DFT results

Formula & Case & Method & Remark & Result \\
\hline
non-crystalline In–Ga–Zn oxide with [In]:[Ga]:[Zn] = 2:2:1 & O atom (bonded to 2 In and 1 Ga; 3.38 Å from the defect) at interstitial H (charge -1; as a hydroxyl; nearest metals In at 2.6 Å, Ga at 2.7 Å, In at 2.8 Å, In at 2.9 Å and In at 2.9 Å) & r²SCAN & not checked against measurements; a learned potential made the glass; the structure isn't a minimum in HSE06; metals trap two of the electrons, and in HSE06 such forms are almost never as stable as charge +1; includes a lasting rearrangement of the glass; without the cell's charged background, about 0.2 eV higher per unit of positive charge; with the core hole its sign may differ & O 1s binding energy shift without final-state effects, relative to the O average in the defect-free film -0.17 eV; ΔE_B(O 1s, initial state) with respect to the same site in the defect-free cell -0.48 eV \\
non-crystalline In–Ga–Zn oxide with [In]:[Ga]:[Zn] = 1:4:1 & O atom (bonded to 3 Ga; 2.35 Å from the defect) at interstitial H (charge -1; as a hydroxyl; nearest metals Ga at 2.4 Å, Ga at 2.5 Å, Ga at 2.9 Å, In at 3.1 Å and Ga at 3.3 Å) & r²SCAN & not checked against measurements; a learned potential made the glass; metals trap two of the electrons, and in HSE06 such forms are almost never as stable as charge +1; without the cell's charged background, about 0.2 eV higher per unit of positive charge; with the core hole its sign may differ & O 1s binding energy shift without final-state effects, relative to the O average in the defect-free film -0.82 eV; ΔE_B(O 1s, initial state) with respect to the same site in the defect-free cell -0.06 eV \\
amorphous InGaZnO4 & O atom (neighbours Ga at 1.83 Å (which has 4 O), Zn at 1.90 Å (4 O), In at 2.17 Å (5 O)), defect-free, quenched sample 4 & r²SCAN & not checked against measurements; a learned potential made the glass & O 1s binding energy shift without final-state effects, relative to the O average in the defect-free film 0.16 eV \\
non-crystalline In–Ga–Zn oxide with [In]:[Ga]:[Zn] = 4:2:3 & O atom (bonded to 2 In, 1 Ga and 1 Zn; 2.72 Å from the defect) at an O vacancy holding one H (charge +1; as H on metal; the missing O was bonded to 3 In and 1 Zn; nearest metals In at 2.1 Å, In at 2.3 Å, Zn at 2.3 Å, In at 2.4 Å and Zn at 3.2 Å) & r²SCAN & not checked against measurements; a learned potential made the glass; without the cell's charged background, about 0.2 eV higher per unit of positive charge; with the core hole its sign may differ & O 1s binding energy shift without final-state effects, relative to the O average in the defect-free film 0.33 eV; ΔE_B(O 1s, initial state) with respect to the same site in the defect-free cell 0.44 eV \\
a-InZnO (In:Zn = 5:1) & O atom (bonded to 3 In and 1 Zn; 2.96 Å from the defect) at an O vacancy (charge 0; the missing O was bonded to 3 In; nearest metals In at 1.9 Å, In at 2.5 Å, In at 2.5 Å, In at 3.1 Å and In at 3.3 Å) & r²SCAN & not checked against measurements; a learned potential made the glass; it may ionize in a larger cell; with the core hole its sign may differ & O 1s binding energy shift without final-state effects, relative to the O average in the defect-free film 0.11 eV; ΔE_B(O 1s, initial state) with respect to the same site in the defect-free cell 0.18 eV \\
non-crystalline In–Ga–Zn oxide with [In]:[Ga]:[Zn] = 4:1:1 & O atom (bonded to 2 In, 1 Ga and 1 Zn; 2.68 Å from the defect) at interstitial H (charge -1; as H on metal; nearest metals In at 1.8 Å, Zn at 2.1 Å, In at 2.6 Å, Zn at 2.8 Å and In at 3.0 Å) & r²SCAN & not checked against measurements; a learned potential made the glass; usually not the lowest form at this charge; without the cell's charged background, about 0.2 eV higher per unit of positive charge; with the core hole its sign may differ & O 1s binding energy shift without final-state effects, relative to the O average in the defect-free film 0.43 eV; ΔE_B(O 1s, initial state) with respect to the same site in the defect-free cell 0.04 eV \\
amorphous In-Ga-Zn oxide (In:Ga:Zn = 5:1:6) & O atom (of a hydroxyl; neighbours In at 2.13 Å (which has 5 O), In at 2.21 Å (5 O), In at 2.47 Å (6 O); H at 1.006 Å; 1.01 Å from the defect) at an O vacancy holding two H (charge +2; as one H on metal and a hydroxyl; the missing O was bonded to 3 In; nearest metals In at 2.0 Å, In at 2.3 Å, In at 2.6 Å, In at 2.9 Å and In at 3.3 Å) & r²SCAN & not checked against measurements; a learned potential made the glass; without the cell's charged background, about 0.2 eV higher per unit of positive charge; with the core hole its sign may differ & O 1s binding energy shift without final-state effects, relative to the O average in the defect-free film 1.14 eV; ΔE_B(O 1s, initial state) with respect to the same site in the defect-free cell 1.43 eV \\
amorphous-phase In₂O₃ & O atom (bonded to 3 In; 2.59 Å from the defect) at interstitial H (charge -1; as H on metal; nearest metals In at 1.8 Å, In at 2.0 Å, In at 2.8 Å, In at 3.2 Å and In at 3.3 Å) & r²SCAN & not checked against measurements; a learned potential made the glass; usually not the lowest form at this charge; without the cell's charged background, about 0.2 eV higher per unit of positive charge; with the core hole its sign may differ & O 1s binding energy shift without final-state effects, relative to the O average in the defect-free film -0.53 eV; ΔE_B(O 1s, initial state) with respect to the same site in the defect-free cell -0.48 eV \\
non-crystalline In–Ga–Zn oxide with [In]:[Ga]:[Zn] = 3:1:2 & O atom (bonded to 3 In and 1 Zn; 3.92 Å from the defect) at an O vacancy holding two H (charge 0; as two H on metals; the missing O was bonded to 2 In, 1 Ga and 1 Zn; nearest metals In at 2.1 Å, In at 2.1 Å, Ga at 2.3 Å, Zn at 2.8 Å and Ga at 3.3 Å) & r²SCAN & not checked against measurements; a learned potential made the glass; includes a lasting rearrangement of the glass; with the core hole its sign may differ & O 1s binding energy shift without final-state effects, relative to the O average in the defect-free film 0.01 eV; ΔE_B(O 1s, initial state) with respect to the same site in the defect-free cell -0.12 eV \\
non-crystalline In–Ga–Zn oxide with [In]:[Ga]:[Zn] = 1:1:2 & O atom (bonded to 2 In and 1 Ga; 3.51 Å from the defect) at interstitial H (charge +1; as a hydroxyl; nearest metals Ga at 2.4 Å, Zn at 2.5 Å, Ga at 3.2 Å, In at 3.3 Å and In at 3.6 Å) & r²SCAN & not checked against measurements; a learned potential made the glass; without the cell's charged background, about 0.2 eV higher per unit of positive charge; with the core hole its sign may differ & O 1s binding energy shift without final-state effects, relative to the O average in the defect-free film 0.00 eV; ΔE_B(O 1s, initial state) with respect to the same site in the defect-free cell 0.27 eV \\
a-GaZnO (Ga:Zn = 1:2) & interstitial H (charge -1; with two electrons trapped on metals) & r²SCAN & not checked against measurements; a learned potential made the glass; without the cell's charged background, about 0.2 eV higher per unit of positive charge; with the core hole its sign may differ; some sites may ionize in a larger cell; some sites include a lasting rearrangement of the glass; most sites are probably less stable than at charge +1 & ΔBE(O 1s) (initial state, with defect minus without for the same atoms, mean over non-OH O at r ≤ 4 Å from the defect, 8-site average) -0.15 eV; initial-state O 1s BE shift (avg. over non-OH O within 4 Å of the defect vs. same atoms without it, min. of 8 sites) -0.30 eV; ΔBE(O 1s) (initial state, with defect minus without for the same atoms, mean over non-OH O at r ≤ 4 Å from the defect, max over 8 sites) -0.05 eV \\
a-InGaO (In:Ga = 1:2) & O atom (bonded to 1 In and 2 Ga; 3.05 Å from the defect) at an O vacancy (charge 0; the missing O was bonded to 4 Ga; nearest metals Ga at 1.8 Å, Ga at 2.1 Å, Ga at 2.3 Å, Ga at 2.3 Å and Ga at 3.2 Å) & r²SCAN & not checked against measurements; a learned potential made the glass; with the core hole its sign may differ & O 1s binding energy shift without final-state effects, relative to the O average in the defect-free film 0.01 eV; ΔE_B(O 1s, initial state) with respect to the same site in the defect-free cell 0.21 eV \\
non-crystalline In–Ga–Zn oxide with [In]:[Ga]:[Zn] = 5:1:3 & O atom (bonded to 2 In and 2 Zn; 2.66 Å from the defect) at an O vacancy holding one H (charge +1; as H on metal; the missing O was bonded to 2 In and 1 Zn; nearest metals In at 2.1 Å, In at 2.1 Å, Zn at 2.2 Å, In at 3.2 Å and Zn at 3.2 Å) & r²SCAN & not checked against measurements; a learned potential made the glass; without the cell's charged background, about 0.2 eV higher per unit of positive charge; with the core hole its sign may differ & O 1s binding energy shift without final-state effects, relative to the O average in the defect-free film 0.05 eV; ΔE_B(O 1s, initial state) with respect to the same site in the defect-free cell 0.21 eV \\
non-crystalline In–Ga–Zn oxide with [In]:[Ga]:[Zn] = 2:1:1 & O atom (bonded to 1 In, 1 Ga and 1 Zn; 2.43 Å from the defect) at interstitial H (charge -1; as a hydroxyl; nearest metals In at 2.6 Å, In at 2.7 Å, Zn at 2.8 Å, Ga at 2.8 Å and Zn at 3.2 Å) & r²SCAN & not checked against measurements; a learned potential made the glass; it may ionize in a larger cell; metals trap two of the electrons, and in HSE06 such forms are almost never as stable as charge +1; without the cell's charged background, about 0.2 eV higher per unit of positive charge; with the core hole its sign may differ & O 1s binding energy shift without final-state effects, relative to the O average in the defect-free film -0.06 eV; ΔE_B(O 1s, initial state) with respect to the same site in the defect-free cell -0.21 eV \\
non-crystalline In–Ga–Zn oxide with [In]:[Ga]:[Zn] = 10:1:1 & O atom (bonded to 4 In; 3.11 Å from the defect) at an O vacancy holding one H (charge +1; as H on metal; the missing O was bonded to 3 In; nearest metals In at 2.1 Å, In at 2.2 Å, In at 2.3 Å, In at 3.5 Å and In at 3.8 Å) & r²SCAN & not checked against measurements; a learned potential made the glass; without the cell's charged background, about 0.2 eV higher per unit of positive charge; with the core hole its sign may differ & O 1s binding energy shift without final-state effects, relative to the O average in the defect-free film 0.32 eV; ΔE_B(O 1s, initial state) with respect to the same site in the defect-free cell 0.18 eV \\
a-InGaO (In:Ga = 1:1) & O atom (bonded to 3 In and 1 Ga; 3.89 Å from the defect) at interstitial H (charge +1; as a hydroxyl; nearest metals In at 2.6 Å, In at 2.7 Å, In at 2.7 Å, In at 3.0 Å and Ga at 3.0 Å) & r²SCAN & not checked against measurements; a learned potential made the glass; includes a lasting rearrangement of the glass; without the cell's charged background, about 0.2 eV higher per unit of positive charge; with the core hole its sign may differ & O 1s binding energy shift without final-state effects, relative to the O average in the defect-free film 0.19 eV; ΔE_B(O 1s, initial state) with respect to the same site in the defect-free cell 0.15 eV \\
a-InZnO (In:Zn = 1:1) & O atom (bonded to 3 In and 1 Zn; 2.83 Å from the defect) at an O vacancy holding one H (charge +1; as H on metal; the missing O was bonded to 4 In; nearest metals In at 2.1 Å, In at 2.1 Å, In at 2.4 Å, In at 2.5 Å and In at 3.6 Å) & r²SCAN & not checked against measurements; a learned potential made the glass; without the cell's charged background, about 0.2 eV higher per unit of positive charge; with the core hole its sign may differ & O 1s binding energy shift without final-state effects, relative to the O average in the defect-free film 0.02 eV; ΔE_B(O 1s, initial state) with respect to the same site in the defect-free cell 0.29 eV \\
a-InGaO (In:Ga = 1:5) & O atom (bonded to 3 Ga; 3.58 Å from the defect) at interstitial H (charge -1; as H on metal; nearest metals Ga at 1.6 Å, Ga at 2.6 Å, Ga at 3.1 Å, Ga at 3.2 Å and Ga at 3.3 Å) & r²SCAN & not checked against measurements; a learned potential made the glass; usually not the lowest form at this charge; without the cell's charged background, about 0.2 eV higher per unit of positive charge; with the core hole its sign may differ & O 1s binding energy shift without final-state effects, relative to the O average in the defect-free film 0.62 eV; ΔE_B(O 1s, initial state) with respect to the same site in the defect-free cell -0.11 eV \\
a-GaZnO (Ga:Zn = 5:1) & O atom (bonded to 2 Ga and 1 Zn; 3.32 Å from the defect) (the higher in shift of 2 such) at an O vacancy holding one H (charge -1; as H on metal; the missing O was bonded to 3 Ga; nearest metals Ga at 1.3 Å, Ga at 2.0 Å, Ga at 2.4 Å, Ga at 3.0 Å and Ga at 3.5 Å) & r²SCAN & not checked against measurements; a learned potential made the glass; metals trap two of the electrons, and in HSE06 such forms are almost never as stable as charge +1; without the cell's charged background, about 0.2 eV higher per unit of positive charge; with the core hole its sign may differ & O 1s binding energy shift without final-state effects, relative to the O average in the defect-free film 0.29 eV; ΔE_B(O 1s, initial state) with respect to the same site in the defect-free cell -0.01 eV \\
non-crystalline In–Ga–Zn oxide with [In]:[Ga]:[Zn] = 1:3:6 & O atom (bonded to 3 Zn; 3.06 Å from the defect) at interstitial H (charge -1; as H on metal; nearest metals Zn at 1.7 Å, In at 1.9 Å, Zn at 2.8 Å, Zn at 2.9 Å and Zn at 3.2 Å) & r²SCAN & not checked against measurements; a learned potential made the glass; usually not the lowest form at this charge; without the cell's charged background, about 0.2 eV higher per unit of positive charge; with the core hole its sign may differ & O 1s binding energy shift without final-state effects, relative to the O average in the defect-free film -0.47 eV; ΔE_B(O 1s, initial state) with respect to the same site in the defect-free cell -0.22 eV \\
non-crystalline In–Ga–Zn oxide with [In]:[Ga]:[Zn] = 2:1:2 & O atom (bonded to 1 Ga and 3 Zn; 2.71 Å from the defect) at an O vacancy holding two H (charge +2; as one H on metal and a hydroxyl; the missing O was bonded to 1 In, 1 Ga and 2 Zn; nearest metals Zn at 1.8 Å, Zn at 2.0 Å, Ga at 2.2 Å, In at 2.9 Å and Zn at 3.3 Å) & r²SCAN & not checked against measurements; a learned potential made the glass; without the cell's charged background, about 0.2 eV higher per unit of positive charge; with the core hole its sign may differ & O 1s binding energy shift without final-state effects, relative to the O average in the defect-free film -0.19 eV; ΔE_B(O 1s, initial state) with respect to the same site in the defect-free cell 0.25 eV \\
a-InGaO (In:Ga = 3:1) & O atom (bonded to 4 In; 3.35 Å from the defect) at an O vacancy (charge +2; the missing O was bonded to 4 In and 1 Ga; nearest metals Ga at 2.2 Å, In at 2.2 Å, In at 2.4 Å, In at 2.5 Å and In at 2.6 Å) & r²SCAN & not checked against measurements; a learned potential made the glass; includes a lasting rearrangement of the glass; without the cell's charged background, about 0.2 eV higher per unit of positive charge; with the core hole its sign may differ & O 1s binding energy shift without final-state effects, relative to the O average in the defect-free film 0.34 eV; ΔE_B(O 1s, initial state) with respect to the same site in the defect-free cell 0.23 eV \\
non-crystalline In–Ga–Zn oxide with [In]:[Ga]:[Zn] = 3:2:1 & O atom (bonded to 2 In and 1 Ga; 3.34 Å from the defect) at interstitial H (charge -1; as a hydroxyl; nearest metals Zn at 2.3 Å, Ga at 2.5 Å, In at 2.7 Å, In at 2.7 Å and In at 2.7 Å) & r²SCAN & not checked against measurements; a learned potential made the glass; it may ionize in a larger cell; metals trap two of the electrons, and in HSE06 such forms are almost never as stable as charge +1; includes a lasting rearrangement of the glass; without the cell's charged background, about 0.2 eV higher per unit of positive charge; with the core hole its sign may differ & O 1s binding energy shift without final-state effects, relative to the O average in the defect-free film 0.05 eV; ΔE_B(O 1s, initial state) with respect to the same site in the defect-free cell -0.07 eV \\
amorphous-phase Ga₂O₃ & O atom (bonded to 3 Ga; 3.10 Å from the defect) at an O vacancy holding two H (charge +2; as one H on metal and a hydroxyl; the missing O was bonded to 4 Ga; nearest metals Ga at 1.8 Å, Ga at 2.1 Å, Ga at 2.2 Å, Ga at 2.4 Å and Ga at 3.3 Å) & r²SCAN & not checked against measurements; a learned potential made the glass; without the cell's charged background, about 0.2 eV higher per unit of positive charge; with the core hole its sign may differ & O 1s binding energy shift without final-state effects, relative to the O average in the defect-free film 0.35 eV; ΔE_B(O 1s, initial state) with respect to the same site in the defect-free cell 0.10 eV \\